Simulation summary

Calculations on an O atom (bonded to 1 In and 2 Ga; to 2 In and 2 Ga without the defect; 3.62 Å from the defect) at interstitial H (charge +1; as a hydroxyl; nearest metals Zn at 2.2 Å, Zn at 2.4 Å, Zn at 2.7 Å, In at 2.7 Å and In at 2.9 Å) in glassy InGaZnO4 with LAK on r2SCAN geometries (remark: such values missed their lab check; a learned potential made the glass) yield a quadrupole coupling C_Q of ¹⁷O of -3.14 MHz.